Computed values

ScNbPS2 (R3m), sheet, 2 layers; PBE+D3(BJ); mean distance to the nearest neighbour 2.484 Å; height between the outermost atoms 14.87 Å; mean spacing of the layers 8.776 Å
InGa2Se3, sheet; DFT-PBEsol; mean distance to the nearest neighbour 2.487 Å; height between the outermost atoms 5.444 Å; lattice constant a 3.820 Å; lattice constant b 22.97 Å; mean distance from Ga to its 4 nearest neighbours 2.492 Å; mean distance from In to its 4 nearest neighbours 2.623 Å
RhCo₄Ni₂ (R3m, #160), (112̄0) face, d_slab = 6.4 Å; DFT-PBE; mean distance to the nearest neighbour 2.398 Å; distance between the film's outermost nuclei 5.260 Å; shortest distance between two atoms 2.340 Å
GaAlNAs (P3m1, #156), (112̄0) face, d_slab = 7.0 Å; DFT-PBEsol; mean distance to the nearest neighbour 2.012 Å; distance between the film's outermost nuclei 6.688 Å; shortest distance between two atoms 1.834 Å
zinc-blende CdSe (F-43m), (110) surface, 4.3 Å film; DFT-PBEsol; mean distance to the nearest neighbour 2.556 Å; distance between the film's outermost nuclei 2.595 Å; shortest distance between two atoms 2.556 Å
V₂Mn (P3̄m1, #164), (0001) face, d_slab = 5.2 Å; DFT-PBE (remark: doubtful); mean distance to the nearest neighbour 2.404 Å; distance between the film's outermost nuclei 3.958 Å; shortest distance between two atoms 2.314 Å
In₄AlAs₅ (Cm, #8), (010) face, d_slab = 6.5 Å; DFT-PBE; mean distance to the nearest neighbour 2.590 Å; distance between the film's outermost nuclei 4.896 Å; shortest distance between two atoms 2.457 Å
PbSnO₂ (I4̄m2, #119), 2D form, layer count 2; rVV10; mean distance to the nearest neighbour 2.269 Å; height between the outermost atoms 7.551 Å; mean spacing of the layers 5.069 Å